First-principles data

r²SCAN ΔSCF on r²SCAN+rVV10 geometries predicts that a Ti atom (bonded to 4 Cl, and to 2 O of the surface) of intact adsorbed TiCl4 on clean (101) face of TiO₂ in the anatase structure (coverage 0.86 per nm²) (remark: not checked against measurements; less sure for a transition metal in a compound) has a Ti 2p3/2 BE shift from Ti with 4 bonded Cl neighbors in TiCl₄ vapor of -1.58 eV, a Ti 2p3/2 CLS in the initial-state approximation, relative to Ti bonded to 4 Cl in an isolated TiCl₄ molecule of 0.17 eV and a final-state contribution to the Ti 2p3/2 core-level shift relative to Ti bonded to 4 Cl in gas-phase TiCl₄ of -1.75 eV.
PBEsol ΔSCF on r²SCAN+rVV10 geometries predicts that a surface Ti atom (bonded to 8 Si, and to Cl and Al of the adsorbate; 0.1 Å above the adsorbate-free surface's top heavy atom) beside reacted AlMeCl2 (inserted into a surface bond) on bare C54-TiSi2(001) (coverage 0.64 per nm²) (remark: its lab check passed, but had no case like this; the thin slab distorts; the surface is metastable, as it has a lower form; other products may be lower) has a Ti 2p3/2 core-level shift with respect to the substrate line of 0.74 eV.
PBEsol ΔSCF on r²SCAN+rVV10 geometries predicts that a surface Ti atom (bonded to 5 N, and to C of the adsorbate; 0.1 Å above the adsorbate-free surface's top heavy atom) beside the adsorbed product of the step GaMe3 → GaMe2* + Me* on bare, unpassivated (100) TiN (coverage 0.86 per nm²) (remark: its lab check passed, but had no case like this; the program warned about the relaxation's electronic state; the product may have lower forms) has a Ti 2p3/2 core-level shift with respect to the substrate line of 0.27 eV.
HSE06 ΔSCF on r²SCAN+rVV10 geometries gives a Ti atom (in Cl3Ti; bonded to 3 Cl, and to 3 O of the surface) of the adsorbed product of the step O-H* + TiCl4 → O-TiCl3* + HCl on hydroxylated MgO(111) substrate with 13.1 × 10¹⁴ bridging OH groups/cm² (coverage 1.09 per nm²) (remark: not checked against measurements; the product may have lower forms; less sure, as electrons probably drifted into a level that the hole pulls down; less sure for a transition metal in a compound) a Ti 2p3/2 BE shift from Ti with 4 bonded Cl neighbors in TiCl₄ vapor of -4.41 eV.
PBEsol ΔSCF on r²SCAN+rVV10 geometries gives a Ti atom (in Br2Ti; bonded to 2 Br, and to 4 W of the surface) of reacted TiBr4 (split into Br2Ti (on W) and 2 × Br (on W)) on adsorbate-free W (110) facet (coverage 0.88 per nm²) (remark: not checked against measurements; other products may be lower; less sure for a transition metal in a compound) an EB(Ti 2p3/2) + Φ(adsorbate-free surface) − EB(Ti 2p3/2 of Ti bonded to 4 Br in gas-phase TiBr₄) of -4.69 eV.